[GGA-PBEsol] lone nickel adatom on otherwise adsorbate-free β-Si3N4(0001) (remark: the same calculation in r2SCAN+rVV10 missed its lab check on metal adatoms; functionals disagree on its spin; the surface is metastable, as it has a lower form): adsorption energy from the free atom (negative if bound) = -5.119 eV
[r2SCAN+rVV10] lone Re ad-atom on Ir(111) (remark: this method missed its lab check on metal adatoms): adsorption energy from the free atom (negative if bound) = -5.549 eV
[GGA-PBEsol] a single Ag adatom on W(100) (remark: the same calculation in r2SCAN+rVV10 missed its lab check on metal adatoms): adsorption energy from the free atom (negative if bound) = -3.418 eV
[r2SCAN+rVV10] isolated Au atom adsorbed on α-Al2O3(0001) bearing 15.3 μ-OH groups per nm² (remark: this method missed its lab check on metal adatoms): adsorption energy from the free atom (negative if bound) = -1.022 eV, adsorption energy from the free atom, in one structure with a surface group's bond to H opened = -0.288 eV
[r2SCAN+rVV10] lone Rh ad-atom on Pd(111) (remark: this method missed its lab check on metal adatoms; the slab's magnetism may be an artefact): adsorption energy from the free atom (negative if bound) = -3.737 eV
[r2SCAN+rVV10] a single Ni adatom on Mo(110) under 3% of biaxial compression (remark: this method missed its lab check on metal adatoms): adsorption energy from the free atom (negative if bound) = -4.482 eV
[RPBE] a single Si adatom on Rh(100) (remark: not checked against measurements): adsorption energy from the free atom (negative if bound) = -6.141 eV
[GGA-PBEsol] lone Ga ad-atom on Cu(100) (remark: the same calculation in r2SCAN+rVV10 missed its lab check on metal adatoms): adsorption energy from the free atom (negative if bound) = -3.463 eV
[GGA-PBEsol] one Ag adatom on strained Pt(111) (ε_xx = ε_yy = +1.5%) (remark: the same calculation in r2SCAN+rVV10 missed its lab check on metal adatoms): adsorption energy from the free atom (negative if bound) = -2.957 eV
[RPBE] single titanium adatom on tantalum (110) subjected to 1.5% in-plane biaxial compression (remark: the same calculation in r2SCAN+rVV10 missed its lab check on metal adatoms; functionals disagree on its spin): adsorption energy from the free atom (negative if bound) = -4.463 eV
[r2SCAN+rVV10] isolated Al atom on a WSe2 monolayer under 1.5% in-plane biaxial tensile strain (remark: this method missed its lab check on metal adatoms; may depend on the cell and k-mesh): adsorption energy from the free atom (negative if bound) = -1.080 eV
[RPBE] one Ir adatom on strained Au(111) (ε_xx = ε_yy = +3%) (remark: the same calculation in r2SCAN+rVV10 missed its lab check on metal adatoms; the adatom is metastable, as it's lower once it enters or rearranges the surface; functionals disagree on its spin): adsorption energy from the free atom (negative if bound) = -3.381 eV
[r2SCAN+rVV10] single H atom adsorbed on monolayer 1T-PtS2 (remark: not checked against measurements): adsorption energy from the free atom (negative if bound) = -1.521 eV
[r2SCAN+rVV10] lone Hf ad-atom on Ti(0001) (remark: this method missed its lab check on metal adatoms): adsorption energy from the free atom (negative if bound) = -5.297 eV
[GGA-PBEsol] Bi/MgO(100) (single adatom, bare surface) (remark: the same calculation in r2SCAN+rVV10 missed its lab check on metal adatoms): adsorption energy from the free atom (negative if bound) = -0.538 eV
[rev-vdW-DF2] Mg/InAs(110) (single adatom, bare surface) (remark: the same calculation in r2SCAN+rVV10 missed its lab check on metal adatoms; the adatom is metastable, as it's lower once it enters or rearranges the surface): adsorption energy from the free atom (negative if bound) = -1.349 eV